First-principles data

formula  symmetry  case  expt.  functional  result
SnCo3Fe2  C2/m  -  -  r2SCAN meta-GGA  net magnetization 1.8 μB per atom
Cu3NiCo2As3  C2/m  -  -  r2SCAN+rVV10  formation energy -0.1 eV per atom
TaScLuLiO6  Pc  -  -  r2SCAN meta-GGA  mass density 6.87 g/cm³; ΔE vs. competing phases 17 meV/atom; cohesive energy (E_coh) 6.90 eV per atom
BaMgTe2  I-42d  -  -  HSE06 hybrid DFT  calculated bandgap energy 2.6 eV
Mo31V14N48  P-31m  -  -  r2SCAN meta-GGA  cell volume per atom 10 Å³/atom
V3Fe9O16  P1  -  -  r2SCAN+U  calculated bandgap energy 0.7 eV
Sb2Te3  Pbcn  -  Sb2Te3 (rhombohedral, R-3m): formation enthalpy = -56.5 kJ/mol (298 K)  r2SCAN meta-GGA  formation energy 0.0 eV per atom
Cr7Ge  P4/mmm  -  -  r2SCAN meta-GGA  mass density 6.92 g/cm³; ΔE vs. competing phases 69 meV/atom; cohesive energy (E_coh) 3.47 eV per atom; total DOS at the Fermi energy 0.48 per eV per atom
Nb4HfBa2O9  P4/mmm  -  -  r2SCAN meta-GGA  formation energy -3.0 eV per atom
RbRaAs  Pnma  -  -  r2SCAN meta-GGA  net magnetization 0.0 μB per atom
YLiTeSe  R3m  -  -  HSE06 hybrid DFT  calculated min. direct gap 2.98 eV; calculated SOC-corrected band gap 1.49 eV
BiBeNiO4  Pnma  -  -  r2SCAN+U  largest atomic magnetic moment 1.03 Bohr magnetons; Js 0.14 T; energy of the lowest non-ferromagnetic order relative to the ferromagnetic state 8.4 meV per magnetic atom
Mo12CoZn7Cd4O48  P1  -  -  r2SCAN+U  cell volume per atom 11 Å³/atom
Ni5Hf2N  Cmcm  -  -  r2SCAN meta-GGA  mass density 11.04 g/cm³; ΔE vs. competing phases 289 meV/atom; cohesive energy (E_coh) 5.55 eV per atom; total DOS at the Fermi energy 0.74 per eV per atom
La2SbO5  P-1  -  -  r2SCAN+rVV10  mass density 6.39 g/cm³; ΔE vs. competing phases 74 meV/atom; cohesive energy (E_coh) 6.17 eV per atom
Ba3Sb2P4  P21  -  -  r2SCAN meta-GGA  mass density 4.64 g/cm³; ΔE vs. competing phases 54 meV/atom; cohesive energy (E_coh) 3.67 eV per atom
InZnSbTe  R3m  -  -  r2SCAN+rVV10  mass density 5.67 g/cm³; ΔE vs. competing phases 106 meV/atom; cohesive energy (E_coh) 2.67 eV per atom; total DOS at the Fermi energy 0.02 per eV per atom
Cu3Pd4Ni2  I4/mmm  -  -  r2SCAN meta-GGA  cell volume per atom 13 Å³/atom
HfCuNaS3  Cmcm  -  -  r2SCAN meta-GGA  compression modulus 49 GPa
W2ZrO7  P63  -  -  a learned potential, on a structure that the potential relaxed and DFT didn't  equilibrium volume V0 from ML force field relaxation only (no DFT relaxation) 12.02 Å³/atom; E_f (MLIP energy and geometry, not DFT-relaxed) -2.553 eV per atom; ML-potential decomposition energy (negative if stable, structure relaxed by the potential and not by DFT) 97 meV/atom
FeCuHoSrO5  P4mm  -  -  r2SCAN+U  cell volume per atom 12 Å³/atom
Nb2CaS6  P-1  -  -  r2SCAN meta-GGA  largest atomic magnetic moment 0.23 Bohr magnetons; Js 0.00 T; energy of the lowest non-ferromagnetic order relative to the ferromagnetic state -5 meV per magnetic atom
ZnFe2Mn  P4/mmm  -  -  r2SCAN meta-GGA  mass density 7.51 g/cm³; ΔE vs. competing phases 84 meV/atom; cohesive energy (E_coh) 3.48 eV per atom; total DOS at the Fermi energy 0.61 per eV per atom
Mg2BO4H  Pnma  -  -  r2SCAN+rVV10  formation energy -2.6 eV per atom
BeP2N4  I-4  -  -  r2SCAN meta-GGA  rigidity modulus 145 GPa; Young's modulus (Y) 347 GPa
2H-CuInO2  P63/mmc  -  -  r2SCAN+U+rVV10  compression modulus 143 GPa
Hf31CrN16  Pm  -  -  r2SCAN meta-GGA  formation energy -1.3 eV per atom
SnPtO4  P2/m  -  -  r2SCAN meta-GGA  mass density 9.10 g/cm³; ΔE vs. competing phases 27 meV/atom; cohesive energy (E_coh) 4.60 eV per atom
Cs4SiBr3  I-43m  -  -  diffusion Monte Carlo on cohesion (with LDA's fixed nodes, against r2SCAN)  diffusion Monte Carlo correction to the cohesive energy 0.14 eV per atom
Mg19P2N10Te  P63/mmc  (10-10) facet  -  r2SCAN meta-GGA  VBM depth below vacuum 4.4 eV
HfMgAg2O4  C2/m  -  -  r2SCAN meta-GGA  net magnetization 0.0 μB per atom
AgMoSi2  P4/nmm  spin-unpolarized  -  r2SCAN meta-GGA  mass density 7.40 g/cm³; cohesive energy (E_coh) 4.68 eV per atom; total DOS at the Fermi energy 0.286 per eV per atom